DFT results

According to r2SCAN+U ΔSCF, scaled to measurement, Al17Lu4Gd8Si3O45N3 (P1) has an est. first 4f-to-5d transition energy of Ce(III) in absorption of 2.34 eV. At the r2SCAN+rVV10 level, the cesium copper vanadium telluride Cs2CuVTe4 (C2/c) (spin-paired calculation) shows a mean atomic volume of 36 Å^3/atom. At the r2SCAN+rVV10 level, the (210) surface of SiCl2 (Cmcm) shows an ionization potential (IP) of 6.2 eV. According to DFT (r2SCAN), Nb3Cd intermetallic (C2/m) has a formation energy from the elements of 0.0 eV per atom. At the DFT (r2SCAN) level, the copper aluminum oxide CuAl5O9 (P321) shows a shear modulus G of 152 GPa and a Young's modulus E of 379 GPa. At the DFT (r2SCAN) level, La2SrGe2Si (Cmcm) shows a magnetic moment per atom of 0.0 Bohr magnetons per atom. At the hybrid DFT (HSE06) level, Mg3Hf2Ta2N8 (C2/m) shows a magnetic moment per atom of 0.0 Bohr magnetons per atom. According to DFT (PBEsol), LaHf2N3 (Immm) has an incompressibility of 194 GPa. According to the study of a defect (r2SCAN, against HSE06's band edges), Co on Ni's site in KNi2AlO6 (R-3) has a defect formation energy at mid-gap under the most favorable growth conditions of 0.68 eV. At the r2SCAN+rVV10 level, Sr4LiB3N6 (Im-3m) shows a calculated density of 3.86 g/cm^3, a formation energy ΔEcp relative to the most competing phases of -42 meV per atom and a cohesion energy of 5.40 eV per atom. As measured, it has a density of 3.797 g/cm³ (cubic, X-ray density). At the DFT (r2SCAN) level, the (10-14) facet of barium hafnium phosphide BaHfP2 (R-3m) shows a surface formation energy of 0.5 J/m2. At the DFT (r2SCAN) level, the titanium carbide Ti8C7 (P4332) shows a mean atomic volume of 11 Å^3/atom.